1. hexagonal BaLu9 in P-6m2: PBE density 9.20 g/cm³, energy above competing phases 81 meV/atom, cohesive energy 3.86 eV/atom, states at Fermi level 1.66 per eV per atom
2. Hf2MnInBi2 in P4/mmm: r2SCAN density 10.28 g/cm³, cohesive energy 3.85 eV/atom, states at Fermi level 0.501 per eV per atom
3. monoclinic NiPtO4 in P2/m: r²SCAN+rVV10 density 8.32 g/cm³, cohesive energy 4.47 eV/atom
4. triclinic Y10Mg11In12O44 in P-1: r2SCAN density 5.19 g/cm³, energy above competing phases 51 meV/atom, cohesive energy 5.55 eV/atom
5. trigonal EuAlSiH in P3m1: r2SCAN density 4.91 g/cm³, energy above competing phases -59 meV/atom, cohesive energy 3.76 eV/atom, states at Fermi level 0.04 per eV per atom
6. hexagonal BaCoO3: r²SCAN+U density 6.13 g/cm³, energy above competing phases -31 meV/atom [experiment: density = 6.1 g/cm³ (BaNiO3 type)]
7. rhombohedral La2CoGaO6 in R-3: r²SCAN+U density 7.34 g/cm³, energy above competing phases -3 meV/atom
8. rhombohedral Ca2AlNbO6 in R-3: r2SCAN density 4.43 g/cm³, energy above competing phases 10 meV/atom, cohesive energy 6.39 eV/atom